DFT results

| crystal | theory | grafting energy (ΔE_graft) [eV per site] |
|---|---|---|
| (111) diamond surface with 2/3 ML F and 1/3 ML H coverage at a strain of −3% | PBEsol | 0.717 |